First-principles data

Formula & Space group & System & Functional & Magnetization M [μB/atom] \\
\hline
MnCo$_2$Ni$_9$ & No. 139 & ordered I4/mmm structure with 67% unlike-atom pairs & PBEsol & 1.04 \\
TlFeSi$_3$O$_8$ & No. 2 & - & PBE+U & 0.00 \\